Calculated properties

At the DFT-r2SCAN level, AgGa8Al5 (I-4, No. 82) shows a mean net atomic charge of Ag from Bader analysis of -0.20 e, a mean net atomic charge of Ga from Bader analysis of -0.57 e and a mean net atomic charge of Al from Bader analysis of 0.95 e.